Simulation summary

WZn$_6$TeN$_8$ (Pm, #6) by SevenNet-l3i5 (machine-learned potential) → volume per atom 12.8 A^3/atom
lithium bismuth sulfide LiBiS$_2$ (P3m1, #156), at 6 GPa by DFT (PBEsol) → volume per atom 23.3 A^3/atom
L10 ZnNi (P4/mmm, #123), +0.5% uniaxial strain along [110] by DFT (PBE) → cell length a 2.723 Å, c-axis lattice parameter 3.267 Å, volumetric mass density 8.504 g cm⁻³, average nearest-neighbor distance 2.522 Å, shortest bond length from Zn to its first coordination sphere 2.522 Å, distance from Zn to its farthest first-shell neighbor 2.723 Å; vs measured: unstrained ZnNi (tetragonally distorted CsCl type, P4/mmm): a = 2.747, c = 3.178 Å
Ni$_4$GeSi$_3$ (R3, #146) by DFT (PBEsol) → formation enthalpy -0.42 eV/atom